Calculated properties

formula, system, theory, remark, harmonic wavenumber [1/cm]
OH-terminated α-cristobalite SiO₂(101) with 4.9 single Si-OH groups per nm², "band of the Hf-Cl stretch of Cl bonded to Hf (mixed with the skeletal bend at Ge bonded to four O; the lower in wavenumber of 2 such; one mode per cell) at the reacting site after the step Ge-O-H* + HfCl4 → Ge-O-HfCl3* + HCl (earlier: GeCl4 binds at O-H and loses Cl as HCl, then H2O replaces the grafted group's Cl with OH, releasing HCl (three times)), in-plane cell area of 1.6 nm²", rev-vdW-DF2, "such values missed their lab check in r2SCAN+rVV10; the product may have lower forms; less sure, as it couples to atoms that were held", 305